Formula & Symmetry & System & Method & Remark & Result \\
\hline
Al₂O₃/In₀.₅Ga₀.₅As(001) stack (As-terminated substrate) & - & Al atom (bonded to 2 O at 1.70 to 1.85 Å and 2 As at 2.43 to 2.52 Å; 2.1 Å from the defect's centre; 0.9 Å into the amorphous Al2O3 from the interface) at an O vacancy (charge 0; 1.0 Å into the amorphous Al2O3 from the interface) in a stack & HSE06 ΔSCF & atoms' shifts narrowly missed their lab check; one small model of the interface; the alloy is an ordered stand-in; includes a wider rearrangement of the stack; the frozen core made Al's shifts 12% off in test molecules & defect-induced shift in the Al 2p binding energy of the same atom -0.95 eV \\
amorphous Al₂O₃ on an amorphous InGaZnO₄ substrate & - & Al atom (bonded to 5 O at 1.75 to 2.06 Å; 2.1 Å from the defect's centre; 5.1 Å into the amorphous Al2O3 from the interface) at an O vacancy (charge +2; 4.3 Å into the amorphous Al2O3 from the interface) in a stack & HSE06 ΔSCF & atoms' shifts narrowly missed their lab check; one small model of the interface; includes a wider rearrangement of the stack; the frozen core made Al's shifts 12% off in test molecules & defect-induced shift in the Al 2p binding energy of the same atom 1.05 eV \\
amorphous ZrO₂ on an amorphous Al₂O₃ substrate & - & Al atom (bonded to 5 O at 1.81 to 2.05 Å; 1.8 Å from the defect's centre; 1.7 Å into the amorphous Al2O3 from the interface) at an O vacancy (charge +1; spin moment 1 μB; 0.1 Å into the amorphous Al2O3 from the interface) in a stack & HSE06 ΔSCF & atoms' shifts narrowly missed their lab check; one small model of the interface; the mean of any spin-split line; atoms move off their sites; the defect has rebonded away from its first site; the frozen core made Al's shifts 12% off in test molecules & defect-induced shift in the Al 2p binding energy of the same atom 0.41 eV \\
rhombohedral AlLaO₃ & R-3c & Si–N defect pair (Si_Al–N_O), charge 0, atom: Al with 5 O at 1.91 to 1.94 Å and 1 N at 1.95 Å, 2.0 Å from the defect & PBEsol ΔSCF on r2SCAN geometries & such values missed their lab check, which had only other elements & Al 2p core-level binding energy shift from the defect-free crystal -0.22 eV \\
alpha-Al2O3 & R-3c & F on O's site next to Hf on Al's site, charge -2, atom: Al with 1 F at 1.82 Å and 5 O at 1.96 to 2.10 Å, 1.8 Å from the defect & HSE06 ΔSCF on r2SCAN geometries & such values missed their lab check, which had only other elements & Al 2p core-level binding energy shift from the defect-free crystal -1.85 eV \\
AlN & - & S–Ga defect pair (S_N–Ga_Al), charge +1, atom: Al with 3 N at 1.85 Å and 1 S at 2.26 Å, 2.3 Å from the defect & HSE06 ΔSCF on r2SCAN geometries & such values missed their lab check, which had only other elements & Al 2p core-level binding energy shift from the defect-free crystal 0.71 eV \\
AlAs & - & vacancy–Be defect pair (V_As–Be_Al), charge +2, atom: Al with 3 As at 2.39 Å, 3.0 Å from the defect & r2SCAN ΔSCF & such values missed their lab check, which had only other elements; one k-point can split like atoms by about 0.3 eV & Al 2p core-level binding energy shift from the defect-free crystal 1.15 eV; initial-state term of ΔEB(Al 2p) (defective minus perfect crystal) 1.20 eV; final-state relaxation contribution to the Al 2p BE shift from the perfect-lattice value -0.05 eV \\